Computed values

## In2O5P (P-1)
r2SCAN results
formation energy from the elements: -2.10 eV per atom

## Mo-Pd compound Mo3Pd (Pm-3n)
r2SCAN results
root-mean-square band velocity at E_F: 3.76 10⁵ m/s
plasma energy along the a direction: 4.94 eV
ω_p,b: 4.94 eV
plasma frequency along the c axis: 4.94 eV

## yttrium zirconium oxide (Y3ZrO) (P4/mmm), (100) face
r2SCAN+rVV10 results
surface energy σ: 1.26 J m⁻²

## CaAl12O19 (CA6) (P63/mmc)
r2SCAN0 results
formation energy from the elements: -3.39 eV per atom
lab value: formation enthalpy -10813 kJ/mol (298 K)

## Ho-Rh-Sn compound Ho2Rh3Sn5 (Cmc21)
r2SCAN results
mass per unit volume: 9.83 g/cc
E_hull (compound itself excluded from the hull): -16 meV atom⁻¹
electronic DOS g(E_F): 0.39 per eV per atom

## SbS2 (C2/m)
Boltzmann equation in r2SCAN+rVV10 results
wave-like tunneling fraction of the lattice thermal conductivity at 300 K from the Boltzmann transport equation with r2SCAN: 16.26 %
mean phonon Γ/ω at 300 K (r2SCAN BTE): 6.67 %
r²SCAN+rVV10 κ_l,avg at T = 300 K: 1.78 W/m·K

## yttrium rhodium germanide (Y2RhGe) (Amm2)
r2SCAN results
net spin moment: 0.00 Bohr magnetons per atom

## Bi2Ge3Te6 (R3m)
r2SCAN results
remark: only rough, in a semimetal
second-largest principal plasma energy ħω_p as a fraction of the largest: 1

## lithium niobium oxide (LiNb13O33) (C2/m)
r2SCANh results
formation energy from the elements: -2.87 eV per atom

## Zn2SiS4 (I-42m)
B3LYP results
calculated VBM–CBM gap: 4.01 eV

## copper mercury oxide (Cu2HgO4) (C2/m)
r2SCAN with the gap of HSE06, with independent particles results
thin-film extinction coefficient (k) at λ = 365 nm: 0.87
film refractive index at 365 nm: 3.11

## Sm5Ir2Tl (I4/mcm), no spin
r2SCAN results
bulk modulus B_0: 57 GPa

## Ba-Mg-Sn compound BaMg2Sn2 (P4/nmm)
r2SCAN results
cell volume per atom: 29.4 Å³/atom

## Sc2TeSe2 (Immm), (011) face
r2SCAN results
surface energy σ: 0.32 J m⁻²

## Al7C3N3 (P63mc)
r2SCAN results
net spin moment: 0.00 Bohr magnetons per atom

## LiGeSbSe3 (P1)
r2SCAN+rVV10 results
shear modulus G: 22 GPa
Young's modulus of elasticity: 54 GPa

## terbium ruthenium oxide (Tb5Ru2O12) (C2/m)
r2SCAN results
remark: 4f moments left out
net spin moment: 0.00 Bohr magnetons per atom

## Pd-Al compound Pd5Al3 (Pbam)
r2SCAN results
cell volume per atom: 14.3 Å³/atom

## Ta-Rh-Ga compound TaRhGa (P63/mmc)
r2SCAN+rVV10 results
net spin moment: 0.00 Bohr magnetons per atom

## Y6CN2 (C2/m)
Meep, on r2SCAN+rVV10 results
wire grid polarizer contrast ratio at 365 nm: 14.1 dB
wire-grid transmission for the passed polarisation at 365 nm: 70 %

## Ba-Pt-Cu compound Ba6PtCu (Amm2)
r2SCAN, for the best-conducting or the mean polarisation results
remark: above a zero of ε1 at 3.12 eV that is too damped to count
ħω_p of the lowest plasmon (most conductive polarisation or polarisation average): 7.35 eV

## cerium iridium silicide (CeIrSi3) (I4mm)
r2SCAN results
largest local moment: 0.82 μ_B
saturation magnetization: 0.00 T
absolute spin polarisation at the Fermi level: 0.00 %
energy of the lowest non-ferromagnetic order relative to the ferromagnetic state: -8 meV per magnetic atom

## Rb2P3 (Fmmm)
r2SCAN+rVV10 results
calculated direct band gap: 0.95 eV

## bismuth indium sulfide (BiIn3S6) (P21/m)
r2SCAN's bands fitted to HSE06's (with spin-orbit coupling) results
band-gap energy of the bands employed, from HSE06 with spin-orbit coupling (SOC): 1.97 eV